When Cs2KSb [F-43m] is calculated with r2SCAN+rVV10, the bulk modulus is 14 GPa.

When MoTc4Si3 [#12] is calculated with r2SCAN, the modulus of rigidity (G) is 103 GPa and the E is 274 GPa.

When TlPbMn2SeBr5 [P21/m] is calculated with r2SCAN+U+rVV10, the modulus of rigidity (G) is 14 GPa and the E is 36 GPa.

We ran r2SCAN+rVV10 on TlCu3In6GeTeSe12 [#146] and found that its bulk modulus is 34 GPa.

When MoBO3 [#167] (temperature: 300) is calculated with Boltzmann equation in r2SCAN (remark: without scattering by spins), the isotropic average of the lattice thermal conductivity at 300 K at the r2SCAN level is 33.0 W/(m K), the r2SCAN BTE phonon thermal conductivity κph in the direction of poorest heat conduction at 300 K is 30.61 W/(m K) and the r2SCAN Boltzmann-transport lattice thermal conductivity anisotropy (highest/lowest direction) at 300 K is 1.12.

We ran r2SCAN with the gap of HSE06, with independent particles on PbLaBi3Nb2O11Te [#4] (gap: HSE06, wavelength: 248, period: 100, width: 30, height: 180) and found that its film RI at 248 nm is 2.80 and its k (film, λ = 248 nm) is 1.61.

We ran r2SCAN+U on Ba3Cu2O5 [#71] and found that its ΔEf is -2.09 eV atom⁻¹.

We ran r2SCAN on Pt2BiS [P4/nmm] and found that its ΔEf is -0.10 eV atom⁻¹.

We ran PBEsol on Fe2RuTe6 [#162] and found that its magnetic moment per atom is 0.00 μB per atom.

We ran r2SCAN+rVV10 on ordered Cd0.5Zn0.5As2 [#14] and found that its ΔEf is -0.13 eV atom⁻¹.

We ran an independent-particle absorption spectrum (r2SCAN+rVV10, shifted to HSE06's gap) on potassium triselenide (K2Se3) [#36] (remark: by direct transitions alone, 0.13 eV above the indirect gap) and found that its photon energy at which the absorption coefficient reaches 1 μm⁻¹ is 1.64 eV.

We ran r2SCAN on Pd5B [#14] and found that its cell volume per atom is 13.8 Å3/atom.

When SbSiTe3 [#148] is calculated with HSE06+D3, the magnetic moment per atom is 0.00 μB per atom.

We ran r2SCANh on LiZnAlP2 [#24] and found that its high-frequency dielectric constant is 7.82, its lowest optical phonon frequency ω_opt(Γ) is 104 cm-1 and its highest Γ-point phonon frequency including LO–TO splitting is 496 cm-1.

We ran HSE06 with spin-orbit coupling where it matters on CaPbSe2 [#166] and found that its me* is 0.24 m_e.

When B1 lutetium nitride is calculated with r2SCAN, the modulus of rigidity (G) is 155 GPa and the E is 364 GPa.